Computed values

[RPBE//r2SCAN+rVV10] initially unpassivated silver (111) surface with fluorine adsorbed to an areal density of 10.4 atoms/nm², reaction F(g) → F(surface), 0.86 nm² cell (remark: r2SCAN+rVV10 missed its lab check; a rebuilt layer, which a real surface needn't reach): mean differential reaction energy over the range from zero to this coverage = -2.97 eV
[r2SCAN+rVV10] initially unpassivated niobium (110) surface with fluorine adsorbed to an areal density of 26.1 atoms/nm², reaction F(g) → F(surface), 0.92 nm² cell (remark: this method missed its lab check; a rebuilt layer, which a real surface needn't reach): mean differential reaction energy over the range from zero to this coverage = -5.34 eV
[rev-vdW-DF2//r2SCAN+rVV10] initially bare a-Al2O3 after replacement of 2.7 O/nm² with Br (2 Br per O replaced), reaction O(surface) + 2 HBr(g) → 2 Br(surface) + H2O(g), 1.11 nm² cell (remark: not checked against measurements; a rebuilt layer, which a real surface needn't reach; one patch of a glass that a learned potential made): mean differential reaction energy over the range from zero to this coverage = -1.28 eV, avg. reaction energy, initial coverage 0.9 nm⁻², final coverage as stated = -0.93 eV
[RPBE//r2SCAN+rVV10] I adsorbed on clean Ge(100)-p(2×2) with tilted dimers, 12.5 atoms/nm², reaction 1/2 I2(g) → I(surface), 1.28 nm² cell (remark: r2SCAN+rVV10 missed its lab check on metals; a lower structure may exist; a rebuilt layer, which a real surface needn't reach): mean differential reaction energy over the range from zero to this coverage = -0.56 eV, avg. reaction energy, initial coverage 9.4 nm⁻², final coverage as stated = -0.28 eV
[rev-vdW-DF2//r2SCAN+rVV10] initially bare tetragonal SrTiO3(001), SrO-ended, after replacing 2.5 O per nm² by S, reaction O(surface) + 1/2 S2(g) → S(surface) + 1/2 O2(g), 1.21 nm² cell (remark: not checked against measurements): mean differential reaction energy over the range from zero to this coverage = 0.66 eV
[rev-vdW-DF2//r2SCAN+rVV10] initially bare GaN(10-10), after replacing 2 N by 3 O at 6.1 places per nm², reaction 2 N(surface) + 3/2 O2(g) → 3 O(surface) + N2(g), 0.99 nm² cell (remark: not checked against measurements): mean differential reaction energy over the range from zero to this coverage = -8.19 eV
[RPBE//r2SCAN+rVV10] NbN(100) slab, initially bare, with H surface coverage of 7.7 atoms per square nanometre, reaction H(g) → H(surface), 0.78 nm² cell (remark: not checked against measurements; a rebuilt layer, which a real surface needn't reach): mean differential reaction energy over the range from zero to this coverage = -2.26 eV
[r2SCAN+rVV10] rearranged form of bare C54-TiSi2(001), after adsorbing 3.8 F per nm², reaction F(g) → F(surface), 1.57 nm² cell (remark: not checked against measurements; a rebuilt layer, which a real surface needn't reach): mean differential reaction energy over the range from zero to this coverage = -5.46 eV
[RPA@PBEsol//r2SCAN+rVV10] 4H-SiC(0001) (top Si atoms each bonded to one H) after replacing 12.2 H/nm² with I, reaction H(surface) + HI(g) → I(surface) + H2(g), 0.98 nm² cell (remark: r2SCAN+rVV10 missed its lab check on metals; a rebuilt layer, which a real surface needn't reach; on the hexagonally stacked one of this polytype's two terraces): mean differential reaction energy over the range from zero to this coverage = 0.77 eV
[rev-vdW-DF2//r2SCAN+rVV10] α-quartz SiO2(0001) with 9.7 F per nm², after replacing 4.2 O per nm² by 2 F each, reaction O(surface) + 2 HF(g) → 2 F(surface) + H2O(g), 1.44 nm² cell (remark: not checked against measurements): mean differential reaction energy over the range from zero to this coverage = -0.73 eV, avg. reaction energy, initial coverage 2.8 nm⁻², final coverage as stated = -0.78 eV
[RPBE//r2SCAN+rVV10] initially unpassivated tungsten (110) surface with iodine adsorbed to an areal density of 3.5 atoms/nm², reaction I(g) → I(surface), 0.85 nm² cell (remark: r2SCAN+rVV10 missed its lab check): mean differential reaction energy over the range from zero to this coverage = -2.92 eV
[RPBE//r2SCAN+rVV10] initially bare Al(100), after adsorbing 18.9 S per nm², reaction H2S(g) → S(surface) + H2(g), 1.27 nm² cell (remark: r2SCAN+rVV10 missed its lab check; a rebuilt layer, which a real surface needn't reach): mean differential reaction energy over the range from zero to this coverage = -1.33 eV
[rev-vdW-DF2//r2SCAN+rVV10] initially unpassivated rhodium (111) surface with sulfur adsorbed to an areal density of 5.4 atoms/nm², reaction S(g) → S(surface), 0.75 nm² cell (remark: r2SCAN+rVV10 missed its lab check; r2SCAN+rVV10's magnetism here may be an artefact): mean differential reaction energy over the range from zero to this coverage = -5.51 eV
[HSE06//r2SCAN+rVV10] hydroxylated monoclinic ZrO2(001), with 7.5 bridging OH per nm², after replacing 5.6 OH per nm² by Br, reaction OH(surface) + HBr(g) → Br(surface) + H2O(g), 1.07 nm² cell (remark: not checked against measurements): mean differential reaction energy over the range from zero to this coverage = 0.05 eV, avg. reaction energy, initial coverage 3.7 nm⁻², final coverage as stated = 0.16 eV
[RPBE//r2SCAN+rVV10] initially unpassivated palladium (111) surface with fluorine adsorbed to an areal density of 30.5 atoms/nm², reaction F(g) → F(surface), 0.79 nm² cell (remark: r2SCAN+rVV10 missed its lab check; a rebuilt layer, which a real surface needn't reach; its electronic state is in doubt; r2SCAN+rVV10's magnetism here may be an artefact): mean differential reaction energy over the range from zero to this coverage = -2.52 eV
[RPBE//r2SCAN+rVV10] initially unpassivated gold (111) surface with fluorine adsorbed to an areal density of 4.6 atoms/nm², reaction F(g) → F(surface), 0.87 nm² cell (remark: r2SCAN+rVV10 missed its lab check): mean differential reaction energy over the range from zero to this coverage = -2.27 eV